Compound, Space group, Case, Method, "Bond length F-Si (at the defect, 64-site cell, one k-point) [Å]", Net spin moment [μB]
diamond cubic silicon, Fd-3m, "fluorine in an interstitial position adjacent to substitutional tellurium, charge +1, C3v symmetry", r²SCAN, 1.704, 0